| formula | space group | method | mixing enthalpy with respect to P1 FeSi4P4 and P1 FeSi4As4 [meV/atom] |
|---|---|---|---|
| FeSi4As3P | P1 | PBEsol | 11.08 |